LDA gives α-chromium sesquioxide an average electron effective mass of 6.22 m_0.
LDA predicts that ZrN (space group P63/mmc) (+1.5% biaxial strain in the (0001) plane) (remark: without LO-TO splitting) has a highest Γ-point phonon frequency of 657 1/cm.
PBE predicts that Cd1 Hg1 S2 (space group #31) (in the unit cell of CdHgSe2) has a mean NN distance of 2.684 angstrom and a mean distance between the sulfur site and the 4 closest atoms of 2.698 angstrom.
PBE gives SnS2 (stannic sulfide) (space group #227) (+0.5% equibiaxial strain in (001)) (remark: doubtful) a static dielectric constant ε0 of 14.1. In the lab, unstrained SnS2 (P-3m1) shows a static permittivity of 17.8 (in the basal plane, infrared reflectivity).
PBE predicts that Ca1 F6 Mg1 Rb2 (space group #225) has a unit cell dimension a of 8.619 angstrom, a theoretical density of 3.624 g/cc, a mean NN distance of 2.264 angstrom, a shortest F–X distance (X in the first shell) of 2.039 angstrom and a d_max from F to its first coordination shell of 2.271 angstrom.
LAK gives Fe1 O3 Tl1 (space group #167) (↑↓↑↓ spin stacking of (0001) planes) a largest atomic spin magnetic moment of 4.083 μ_B.
PBEsol predicts that beta-YPS (applied [010]–[100] shear of +1.12%) (remark: doubtful: it includes the strain energy of another functional's geometry) has a total energy per atom referenced to zero strain of 0.264 meV/atom.
PBEsol gives LiNbO3-type magnesium metasilicate an E_f of -2.72 eV per atom. In experiments on MgSiO3 (Pbca), the formation enthalpy is -1546 kJ/mol (298 K).
RPBE predicts that Mo1 W2 Zr1 (space group #10) has an average volume per atom of 17.5 Å3/atom.
LDA gives Ge5 Sn1 (space group #189) an E_f of 0.04 eV per atom.
PBE predicts that a free-standing 2D crystal of Ga1 In1 S2 (in the unit cell of InGaSe2) has a mean NN distance of 2.509 angstrom, a thickness excluding van der Waals radii of 4.764 angstrom and a mean distance between the sulfur site and the 3 closest atoms of 2.509 angstrom.
GLLB-SC gives anti-K2NiF4-type Ca4P2O (+2.25% biaxial (110) strain at constant perpendicular cell length) a theoretical band gap of 2.96 eV.